- Al2AsSb (#115), Na-on-Al substitution (Na(Al)), atomically ordered alloy: HSE06 hybrid DFT shortest Na–As bond length, q = 0 2.67 angstrom, displacement of Na from the lattice site in charge state 0 0.72 angstrom, shortest Na–As bond length, q = -1 2.65 angstrom, displacement of Na from the lattice site in charge state -1 0.41 angstrom, shortest Na–As bond length, q = -2 2.66 angstrom, displacement of Na from the lattice site in charge state -2 0.38 angstrom